Simulation summary

1. NbTaZnO6 in Cm, no. 8: DFT (r2SCAN) magnetic moment 0.00 μB/atom
2. ZnCo3N(211) surface in Pm-3m, no. 221: DFT (r2SCAN) surface energy 2.03 J/m2
3. SnSi23O48 in Cmmm, no. 65: r2SCAN0 volume 7.8 Å³/atom
4. Ca3YSc8O16 in Pm: DFT (r2SCAN) magnetic moment 0.00 μB/atom
5. MoAs2S(101) surface in P-1, no. 2: DFT (r2SCAN) surface energy 0.49 J/m2
6. CuBaSi(201) surface in P213, no. 198: r2SCAN+rVV10 (remark: on (201), with the saddle 0.10 eV below the gas) barrier to splitting gaseous NH3 in the try's functional 0.00 eV
7. Ta8N13 in Amm2: DFT (r2SCAN) density 10.01 g/cm³, energy above competing phases 37 meV/atom, cohesive energy 7.24 eV/atom, states at Fermi level 0.25 per eV per atom
8. GaTlLiKF6 in F-43m, no. 216: DFT (r2SCAN) hole self-trapping energy 1.06 eV, depth of the self-trapped hole's level 2.52 eV
9. WScC2 in Fd-3m, no. 227: DFT (r2SCAN) shear modulus 202 GPa, Young's modulus 485 GPa
10. ThCo2KN2 in P42/mcm, no. 132: DFT (r2SCAN) (remark: the magnetic order is undecided) magnetic moment 0.52 μB/atom
11. NaPa3P4 in R-3m, (0001) surface, another cut: DFT (r2SCAN) surface energy 0.74 J/m2
12. PtBa3Se in P3m1, no. 156: r2SCAN+rVV10 formation energy -1.27 eV/atom